Simulation summary

Within the learned potential PET-MAD, at its own relaxed structure and not DFT's, Ca2TiSe4 (P21/m) is found to have a MLIP-relaxed volume of 24.96 A^3/atom, a MLFF-predicted E_form after MLFF relaxation of -1.813 eV per atom and a ΔE_MLIP vs. competing phases (all phases MLIP-relaxed) of 77 meV/atom.
Ca2C2Te (R-3m) was studied in the RPA on formation and cohesion (on r²SCAN's orbitals), where its energy of formation from the elements within the RPA equals -0.77 eV per atom and its cohesive energy E_coh from ACFDT-RPA equals 4.68 eV per atom.